orthorhombic Na₂GaI₃ (space group Immm); r²SCAN; hole mass (harmonic mean over directions) 0.603 m_e
tetragonal TlHCl (space group I4/mmm); MN15-L (remark: doubtful); mean electron mass 1.43 m_e
tetragonal SrMgAg₅ (space group I4̄m2), +0.75% uniaxial strain along [001]; r²SCAN; density of states within about 0.2 eV of the Fermi level 0.370 states/eV per atom; energy relative to the unstrained cell 0.322 meV/atom; uniaxial stress, positive in tension 0.655 GPa
tetragonal MoPtAl₂ (space group P4/mmm), -2% biaxial strain in the (001) plane; PET-MAD-S 1.6 (machine-learned potential); volume 14.4 Å³/atom
tetragonal TiV₂Mn₃ (space group P4/mmm), on the lattice of TiNb2Mn3; r²SCAN (remark: doubtful; without LO-TO splitting); top optical phonon 263 cm-1
tetragonal Mg₃ZnSe₄ (space group I4̄2m); r²SCAN; energy of formation -1.30 eV/atom
trigonal Mg₂STe (space group P3m1), -3% uniaxial strain along [0001], other dimensions held; PBEsol; lowest optical phonon at the zone centre (negative if imaginary) 25.50 cm⁻¹
trigonal CdHgZn₂S₄ (space group P3m1); r²SCAN; lowest optical phonon at the zone centre (negative if imaginary) 23.81 cm⁻¹; mean lattice thermal conductivity at 300 K 2.358 W/(m K); lattice thermal conductivity across the c axis at 300 K 2.979 W/(m K); mean lattice thermal conductivity at 300 K with a single isotope of each element 2.402 W/(m K)
Sc6AlGaSi4 (space group C2/m), +1.6% biaxial strain in the (001) plane, other dimensions held; LDA; computed band gap 0.00 eV
monoclinic Bi₂Te₂O₇ (space group C2/m), -2% uniaxial strain along [100]; PBEsol; energy relative to the unstrained cell 2.211 meV/atom; uniaxial stress, positive in tension -2.098 GPa
tetragonal AuAlS₂ (space group P4₂/m); rev-vdW-DF2; energy of formation -0.73 eV/atom
orthorhombic Ca₂SnSe₄ (space group Pbam); SevenNet-0 (machine-learned potential); shear modulus (Hill average) 15.05 GPa; Young's modulus (Hill average) 39.05 GPa; highest zone-centre vibration of the computed cell 197.8 cm⁻¹; Poisson's ratio (Hill average) 0.297; longitudinal speed of sound in a polycrystal 3.394 km/s; transverse speed of sound in a polycrystal 1.823 km/s
tetragonal Cd₂STe (space group P4̄m2); r²SCAN; lattice constant a 4.413 Å; lattice constant c 6.177 Å; density 5.309 g/cm³; mean distance to the nearest neighbour 2.645 Å; shortest distance from Te to its first shell of neighbours 2.802 Å; longest distance from Te to its first shell of neighbours 2.802 Å
orthorhombic LiO₂Cl (space group Cmcm); r2SCAN+D3(BJ); lowest optical phonon at the zone centre (negative if imaginary) 50.66 cm⁻¹
rhombohedral InAl₂CNO (space group R3̄m); r²SCAN; computed band gap 0.00 eV
tetragonal Hf₂N (space group I4₁/amd); r²SCAN; energy of formation -1.32 eV/atom
cubic TaMnIrAl (space group F4̄3m); LAK; mean electron mass 0.29 m_e
trigonal Eu₂O₂Se (space group P3̄m1), -1% uniaxial strain along [11-20]; r²SCAN; volume 18.6 Å³/atom
tetragonal BaAuNiAs₂ (space group I4̄m2); AM05; energy of formation -0.51 eV/atom
A15 V₃Ir, +1.5% uniaxial strain along [001]; PBEsol; density of states within about 0.2 eV of the Fermi level 0.669 states/eV per atom; energy relative to the unstrained cell 3.760 meV/atom; uniaxial stress, positive in tension 5.969 GPa
trigonal Ni₂AgGa₂ (space group P3̄m1), on the lattice of Pt2AgGa2; PBEsol; density of states within about 0.2 eV of the Fermi level 0.559 states/eV per atom
rhombohedral Al₂W₅ (space group R3̄m); HSE06 (remark: without LO-TO splitting); top optical phonon 319 cm-1
CrRh4 (space group I4/m), -1% uniaxial strain along [100]; MGGAC; density of states within about 0.2 eV of the Fermi level 0.944 states/eV per atom; spin polarisation near the Fermi level 24.90 %; largest spin moment on one atom 3.045 μB
rhombohedral Hg₇SeTe₆ (space group R3m); PBEsol; energy of formation -0.15 eV/atom
tetragonal BaSnTe₂ (space group P4/mmm); MS-PBEl (remark: doubtful: it includes the strain energy of another functional's geometry); energy of mixing from SnTe and BaTe in the Fm-3m structure 109.7 meV/atom
Mn3FeB4 (space group Pm); PBEsol; bulk modulus 292 GPa
trigonal HfSnS₂Te₂ (space group P3m1), +2% uniaxial strain along [11-20]; r2SCAN+D3(BJ); mean transverse strain -0.534 %
orthorhombic Mn₃Ni₂ (space group Immm); PBEsol (remark: without LO-TO splitting); top optical phonon 324 cm-1
Ba4Ag (space group Pm-3m); PBEsol; density of states within about 0.2 eV of the Fermi level 1.109 states/eV per atom; shear modulus (Hill average) 7.31 GPa; Young's modulus (Hill average) 18.63 GPa; elastic constant C11 26.03 GPa; elastic constant C12 7.67 GPa; elastic constant C44 6.27 GPa
CaNb2O6 (space group C2/m), -1% biaxial strain in the (001) plane; r²SCAN; lowest optical phonon at the zone centre (negative if imaginary) 148.6 cm⁻¹; mean electronic relative permittivity 3.966; long-wavelength refractive index (mean over directions) 1.991; vs experiment: unstrained CaNb2O6 (fersmite, Pbcn): refractive index 2.07 (single crystal, least principal value)
tetragonal CaPtN (space group P4/mmm); r²SCAN; resistivity times mean free path, ρλ (in the basal plane) 138.6 10⁻¹⁶ Ω m²; resistivity times mean free path, ρλ (along c) 4.346 10⁻¹⁶ Ω m²
orthorhombic SnS₂ (space group Pna2₁); BLYP; computed band gap 1.62 eV; vs experiment: SnS2 (phase not stated): band gap 2.18 eV (bulk)